Simulation summary

CoNiSi₄ in R3̄m, neutral vacancy on the Si sublattice (10-fold site), 24-atom cell by DFT (LDA) -> electronic density of states near the Fermi level (within about 0.4 eV) 0.303 states/eV per atom
Sn₂SiGe₃ in P3m1, In replacing Sn (next to 3 Ge and 1 Si), 1 in 8 by LAK -> electronic density of states near the Fermi level (within about 0.4 eV) 0.131 states/eV per atom
AlSb in Cmcm, neutral Al vacancy, 32-atom cell by DFT (LDA) -> electronic density of states near the Fermi level (within about 0.4 eV) 0.356 states/eV per atom
Mg₂AuCu₃ in R3̄m, neutral antisite Mg on the Au sublattice, under -0.75% of biaxial strain in the (0001) plane ({111} on the underlying cubic axes), 24-atom cell by DFT-PBE -> electronic density of states near the Fermi level (within about 0.4 eV) 0.377 states/eV per atom
Mn2Co2AlIn3 in Fmmm by DFT-PBEsol -> electronic density of states near the Fermi level (within about 0.4 eV) 1.010 states/eV per atom, near-E_F spin polarization -42.24 %, maximum spin magnetic moment on a single atom 3.095 μB
mitrofanovite Pt3Te4 in R-3m, neutral Pt vacancy (next to 3 Pt and 3 Te), 28-atom cell by DFT-PBEsol -> electronic density of states near the Fermi level (within about 0.4 eV) 0.413 states/eV per atom
Ti2CoNiSi2 in Pmn21, neutral Ni-on-Ti antisite (site 2 of 2), 24-atom cell by DFT-r2SCAN (remark: doubtful: the average over energy may be far from the value at the Fermi level itself, and can even change the other way) -> electronic density of states near the Fermi level (within about 0.4 eV) 0.730 states/eV per atom
Tl₂WCl₆ in Fm3̄m, neutral H interstitial defect, 36-atom cell by DFT-PBE (remark: doubtful) -> electronic density of states near the Fermi level (within about 0.4 eV) 0.813 states/eV per atom
ScV₄N₅ in P4/mmm by DFT-PBE -> electronic density of states near the Fermi level (within about 0.4 eV) 0.597 states/eV per atom
HfZr₂C₃ in Immm by DFT-r2SCAN -> electronic density of states near the Fermi level (within about 0.4 eV) 0.136 states/eV per atom
Na₄Cu₂Ti₂S₇Cl in P3m1, far pair by DFT-PBE (remark: doubtful) -> electronic density of states near the Fermi level (within about 0.4 eV) 0.361 states/eV per atom
ordered TiGa₀.₅Al₀.₅ in Pmmm, Cd replacing Al, 25% Cd by DFT-PBE -> electronic density of states near the Fermi level (within about 0.4 eV) 0.844 states/eV per atom